{"formula": "a-InGaZnO₄ obtained at a quenching rate of 3 K ps⁻¹", "case": "O atom (bonded to 1 In, 2 Ga and 1 Zn; 3.23 Å from the defect) at interstitial H (charge +1; as a hydroxyl; nearest metals In at 2.3 Å, Zn at 2.4 Å, Zn at 2.4 Å, Ga at 2.7 Å and In at 2.8 Å)", "xc": "r²SCAN", "remark": "such values missed their lab check; a learned potential made the glass; includes a lasting rearrangement of the glass", "¹⁷O quadrupole coupling C_Q (eQV_zz/h) [MHz]": -2.60, "EFG asymmetry parameter η": 0.57}